| crystal | symmetry | theory | remark | formation energy referenced to the Pmmn phases of LaSeCl and LaTeCl [meV per atom] |
|---|---|---|---|---|
| Cl$_2$La$_2$SeTe | Pmm2, no. 25 | B3PW91 | doubtful: it includes the strain energy of another functional's geometry | 17.44 |